First-principles data

Q: What does PBEsol ΔSCF on r2SCAN+rVV10 geometries give for a surface Re atom (bonded to 12 Re; 2.1 Å below the surface's top heavy atom; one of 16 alike) of pristine Re(0001)?
A: The Re 4f7/2 core-level binding energy relative to EF (calibrated against one experimental peak) is 40.34 eV and the Re 4f7/2 CLS relative to the substrate component is -0.10 eV.